Calculated properties

r2SCAN predicts that As2O2S3Sr2 in C2/m, monoclinic has a softest optical mode frequency at q = 0 (negative if unstable) of -163.7 cm⁻¹, a mean electronic dielectric constant ε_∞ of 8.574 and a n_avg (long-wavelength limit, mean over directions) of 2.928. PBEsol predicts that GeNiZr in P63mc, hexagonal has a softest optical mode frequency at q = 0 (negative if unstable) of 138.4 cm⁻¹. PBEsol gives GaNi2Zn in P4/mmm, tetragonal a softest optical mode frequency at q = 0 (negative if unstable) of 156.4 cm⁻¹. PET-OMat-S (machine-learned potential) gives WZnAl2 in I-4m2 (-1% biaxial strain in the (001) plane) a softest optical mode frequency at q = 0 (negative if unstable) of 133.9 cm⁻¹.